r2SCAN meta-GGA gives the (100) surface of UPAs (space group P4/nmm) (3.8 Å film) an E_vac − E_VBM of 5.7 eV.